Calculated properties

Q: What does PBEsol ΔSCF on r²SCAN+rVV10 geometries give for a C atom (in C2H6N; bonded to 3 H and N; one of 2 alike) of the adsorbed product of the step Si-H* + HfCp(NMe2)3 → Si-NMe2* + HfH(C5H5)(NMe2)2 on H-covered Si(100)-p(2×1) with all dimers doubly occupied (one H per dimer Si) (at a coverage of 0.85/nm²) (remark: the product may have lower forms)?
A: The C 1s XPS binding energy referred to the vacuum level of the surface before adsorption and calibrated to a single measured peak is 290.08 eV.

Q: What does DFT-HSE06 give for tetragonal ZrO<sub>2</sub> in P42/nmc with La at 6.25% and Ga at 6.25% of the cation sites and O vacancies at 3.12% of the O sites for charge neutrality (unstressed, disorder represented by a single Zr<sub>28</sub>La<sub>2</sub>Ga<sub>2</sub>O<sub>62</sub> quasirandom cell) (remark: not checked against measurements; the tetragonal cell is distorted, and is tetragonal only on average)?
A: The pseudocubic lattice parameter, shortest axis is 5.109 Å, the pseudocubic lattice parameter b<sub>pc</sub>, with a<sub>pc</sub> ≤ b<sub>pc</sub> ≤ c<sub>pc</sub> is 5.161 Å and the largest pseudocubic lattice parameter is 5.165 Å.

Q: What does transition-state theory with Eckart tunneling on PW6B95-D3(BJ)//ωB97X-D3(BJ) give for the gas-phase ligand exchange Ti(N(CH3)2)4 + Al(CH3)3 → Ti(N(CH3)2)3(CH3) + Al(N(CH3)2)(CH3)2 (remark: not checked against measurements; overstated, as the saddle lies below the reactants)?
A: The common logarithm of the high-pressure limiting rate coefficient in cm³ molecule⁻¹ s⁻¹ at 100 °C is -16.0, the common logarithm of the high-pressure limiting rate coefficient in cm³ molecule⁻¹ s⁻¹ at 200 °C is -16.0, the common logarithm of the high-pressure limiting rate coefficient in cm³ molecule⁻¹ s⁻¹ at 300 °C is -15.9 and the common logarithm of the high-pressure limiting rate coefficient in cm³ molecule⁻¹ s⁻¹ at 400 °C is -15.8.

Task: estimate the PBEsol ΔSCF on r²SCAN+rVV10 geometries result for a Cl atom (bonded to Zr) of intact adsorbed ZrCl4 on bare NiSi(010), in the setting Pnma, whose b is the shortest axis (coverage 0.89 per nm²) (remark: its lab check passed, but had no case like this; the thin slab distorts; the surface is metastable, as it has a lower form; a bond of the surface opens).
Answer: binding energy of the Cl 2p3/2 photoemission line (zero at the Fermi level, calibrated using one measured line) 198.24 eV

Task: estimate the r²SCAN+rVV10 result for pseudomorphic platinum on zinc (0001) (remark: this method missed its lab check on wetting).
Answer: differential formation energy per atom of monolayer 1, unstrained bulk metal reference (wetting if negative) 0.07 eV, energy per atom to add ML 2, referenced to strain-free bulk metal 0.32 eV, energy per atom to add ML 3, referenced to strain-free bulk metal 0.10 eV, difference in surface energy between the 1 ML-covered and clean substrate, film atoms referenced to the bulk metal 0.19 J/m2, monolayer binding energy per adatom, relative to atoms in vacuum, for the first ML (> 0 if bound) 6.04 eV and overlayer-to-subsurface energy difference per atom, E<sub>sub</sub> − E<sub>surf</sub>, for the first ML capped by one substrate layer -0.41 eV

Task: estimate the LDA on r²SCAN+rVV10 geometries result for a free-standing (010) film of 2 cation layers cut from polar orthorhombic (Pca21) ZrO2 (polar axis c, in-plane lattice relaxed, with areas as cut, bare) (remark: not checked against measurements; the film left that phase as it relaxed, and what it became depends on the search).
Answer: surface excess energy per unit area relative to the parent crystal, averaged over both sides 0.945 J/m2, energy measured from that of the bulk P21/c monoclinic structure 830.6 meV per cation and absolute difference in E<sub>vac</sub> between the top and bottom surfaces 0.00 eV

Q: What does DFT-r2SCAN give for interstitial B at the Σ3 (112)[1-10] symmetric tilt grain boundary in fluorite CoSi2 (solute coverage of one atom per 1.04 nm²) (remark: not checked against measurements; the fracture surfaces are metastable)?
A: The Δ(2γ_int) per solute atom in the Rice-Wang model, solute in the as-cleaved position (negative = embrittling) is -0.56 eV, the work of separation with solute minus that without, per area (solute not moved to another surface site after cleavage) is -0.09 J/m2 and the ΔE<sub>seg</sub>,FS of an interstitial solute from bulk CoSi<sub>2</sub>, no solute repositioning after cleavage (negative if bound) is -2.06 eV.

Q: What does LAK with a full core hole on r²SCAN geometries give for an O atom (neighbours Ga at 1.87 Å (which has 4 O), Ga at 1.92 Å (4 O), In at 2.11 Å (5 O); 2.56 Å from the defect) at an O vacancy (charge +2; the missing O was bonded to 2 In and 2 Ga; nearest metals Ga at 2.2 Å, In at 2.3 Å, Ga at 2.3 Å, In at 2.7 Å and Zn at 3.0 Å) in amorphous InGaZnO4 (remark: such values missed their lab check; a learned potential made the glass; includes a lasting rearrangement of the glass)?
A: The O K-edge onset energy relative to that of the same atom in the defect-free cell is -0.25 eV and the centre-of-gravity shift of the O K-edge absorption spectrum with respect to the same atom in the defect-free cell is -0.08 eV.

Q: What does HSE06 ΔSCF on r²SCAN geometries give for amorphous indium zinc oxide with an atomic In:Zn ratio of 1:3 (sample 2, generated by quenching, no defect introduced) (remark: such values missed their lab check; a learned potential made the glass)?
A: The change in the average core-level separation E<sub>b</sub>(O 1s) − E<sub>b</sub>(In 3d) compared with the In<sub>2</sub>O<sub>3</sub> crystal is -0.01 eV and the change in the average core-level separation E<sub>b</sub>(O 1s) − E<sub>b</sub>(Zn 2p) compared with the ZnO crystal is -0.42 eV.

Q: What does scalar-relativistic Hartree-Fock give for a single gas-phase pair of neutral F and Co atoms (lowest-energy state found, with respect to the isolated atoms) (remark: not checked against measurements)?
A: The interaction energy at a separation of 1.5 Å is -1.035 eV.

Task: estimate the r²SCAN+rVV10 result for AlMeCl2 adsorbed on hydroxylated monoclinic HfO2(-111), with 2.3 terminal OH and 2.3 bridging OH per nm² (adsorbed as the whole molecule, 0.76 per square nanometre) (remark: a bond of the surface opens).
Answer: shortest Cl-Hf bond length between adsorbate and surface 2.58 Å, shortest Al-O bond length between adsorbate and surface 1.83 Å, smallest H-acceptor separation among surface-donated O-H···Cl hydrogen bonds 2.25 Å, maximum adsorption-induced Al–Cl bond length change 0.271 Å, maximum adsorption-induced Al–C bond length change 0.039 Å and maximum adsorption-induced C–H bond length change 0.006 Å

Q: What does DFT-r2SCAN give for InP in F-43m (isotropic in-plane tensile strain, (111) orientation, out-of-plane lattice spacing optimized)?
A: The energy relative to the unstrained crystal at 24% in-plane biaxial strain is 753.6 meV per atom and the energy relative to the unstrained crystal at 26% in-plane biaxial strain is 839.0 meV per atom.

Q: What does LC-ωPBE-D3(BJ)/SMD//B3LYP-D4 give for the aqueous-phase reaction between Si(OH)<sub>3</sub>(CH<sub>2</sub>CH<sub>3</sub>) and HF forming CH<sub>3</sub>(CH<sub>3</sub>) and SiF(OH)<sub>3</sub> (1 M in pure H2O, no dissociation, no explicit solvent waters) (remark: checked against only a few measurements; the continuum hydrates HF too weakly)?
A: The reaction Gibbs energy Δ<sub>r</sub>G at 25 °C is -134.8 kJ/mol.

Task: estimate the DFT-r2SCAN result for SnO<sub>2</sub> (space group P42/mnm) with 1.04% of the O atoms replaced by H (5.7×10²⁰ cm⁻³) (non-SOC calculation, ordered array of neutral impurities, host at its undoped r2SCAN lattice constants) (remark: the same calculation in HSE06 missed its lab check).
Answer: computed host band gap change from the same number of free electrons alone (jellium countercharge, no dopant atoms) -0.003 eV, upward shift of the absorption onset energy (pristine host, same electron density, uniform neutralising background) 1.026 eV, optical mass m<sub>opt</sub> with the donors replaced by host atoms and jellium at the same free-electron count 0.344 mₑ and intraband plasma frequency of the pure host at equal electron doping with a homogeneous neutralizing background 1.52 eV

Q: What does transition-state theory on RPBE//r²SCAN+rVV10 give for the reaction H2(g) + CH3* → H* + CH4(g) (exchange with a surface group; the molecule's H atom bonds to the surface group's C atom, and the rest of the molecule stays on the surface) at a surface Ga atom on otherwise uncovered (10-10) surface of GaN (N-H at a neighbouring site, 1.32 nm² periodic surface cell) (remark: not checked against measurements)?
A: The log10(rate/s⁻¹) per free site from the gas at 1 Torr, 700 °C is -3.6, the log10(rate/s⁻¹) per free site from the gas at 1 Torr, 900 °C is -2.4 and the log10(rate/s⁻¹) per free site from the gas at 1 Torr, 1100 °C is -1.6.

Task: estimate the DFT-r2SCAN result for an In atom (bonded to 6 O; 2.99 Å from the defect) at interstitial H (charge -1; as H on metal; nearest metals Ga at 1.8 Å, In at 2.0 Å, In at 2.7 Å, In at 3.0 Å and Ga at 3.0 Å) in amorphous 2:2:1 indium-gallium-zinc oxide (remark: not checked against measurements; a learned potential made the glass; usually not the lowest form at this charge; without the cell's charged background, about 0.2 eV higher per unit of positive charge; with the core hole its sign may differ).
Answer: ΔE<sub>B</sub>(In 1s, initial state) with respect to the pristine-film In average 0.29 eV and initial-state In 1s core-level binding energy shift relative to the same atom in the defect-free structure 0.11 eV

Q: What does r²SCAN-D4//ωB97X-D3(BJ) give for the gas-phase ligand exchange MoO2I2 + AlCl3 → MoO2ClI + AlCl2I (remark: not checked against measurements)?
A: The heat of reaction ΔH at 298 K is 12.6 kJ/mol.

Task: estimate the a collision-limit estimate on r²SCAN-D4//PBE0-D3(BJ) result for the gas-phase reaction SiF3(NEtMe) → SiF2(NEtMe) + F (remark: not checked against measurements).
Answer: log10 of an upper bound on the high-pressure rate constant in s⁻¹ at 200 °C -55.1, log10 of an upper bound on the high-pressure rate constant in s⁻¹ at 300 °C -42.4 and log10 of an upper bound on the high-pressure rate constant in s⁻¹ at 400 °C -33.5

Q: What does PBE0-D3(BJ)//ωB97X-D3(BJ) give for the gas-phase DEA channel Co(CO)<sub>2</sub> + e⁻ → Co(CO)⁻ + CO (remark: not checked against measurements; the double hybrid and the other functionals disagree)?
A: The E<sub>th</sub> (thermochemical, 0 K) is 1.01 eV.

Task: estimate the ωB97X-D3(BJ) result for gaseous MoBr(CO)4⁻ (singlet, anion of: bromotetracarbonylmolybdenum).
Answer: distance between Mo and Br 2.598 Å, shortest Mo–C bond length (central atom to ligand) 1.921 Å, longest Mo–C distance from the central atom to a ligand 2.036 Å, min ∠Br-Mo-C 93 degrees, max. bond angle Br-Mo-C 138 degrees and smallest angle subtended at molybdenum by two bonded carbon atoms 85 degrees

Q: What does optB88-vdW//rev-vdW-DF2 give for CH<sub>2</sub>CC* on W(110) (remark: the same calculation in rev-vdW-DF2 missed its lab check)?
A: The energy of formation from CH<sub>4</sub>(g) and H<sub>2</sub>(g) is 2.09 eV.

Task: estimate the DFT-r2SCAN result for an O vacancy in amorphous Ga-Zn oxide (Ga:Zn = 2:1) (168-atom sample no. 5, Fermi level at the conduction band minimum, against ½O2) (remark: a learned potential made the glass; not checked against measurements; a lower path may be missing).
Answer: E<sub>form</sub>,min + E<sub>mig</sub> (long-range), charge +2 4.46 eV

Task: estimate the ωB97M-V/SMD//B3LYP-D4 with 12 explicit outer waters and a learned potential's vibrations result for the aqueous conversion of [Mn(C4H4O6)(H2O)3] (octahedral, sextet, ligand bound by 1 alcohol OH and 2 carboxyl O, protonated at alcohol O and coordinated alcohol O) to [Mn(C4H4O6)(H2O)4] (octahedral, sextet, ligand bound by 2 carboxyl O, protonated at alcohol O ×2) (balanced by liquid water; ligand, in any protonation state: L-tartrate) (remark: not checked against measurements; unsure by about 10 kJ/mol).
Answer: change in standard Gibbs free energy at 25 °C 2.0 kJ/mol

Task: estimate the optB88-vdW//rev-vdW-DF2 result for cyclo[C(CH<sub>2</sub>CH<sub>3</sub>)CH<sub>2</sub>CH<sub>2</sub>CH<sub>2</sub>CH<sub>2</sub>CH<sub>2</sub>]_ads → cyclo[C(CH<sub>2</sub>CH<sub>3</sub>)CH<sub>2</sub>CH<sub>2</sub>CH<sub>2</sub>CH<sub>2</sub>CH]_ads + H_ads at the molybdenum (110) surface (remark: not checked against measurements).
Answer: reaction energy for separately adsorbed reactants and products -0.71 eV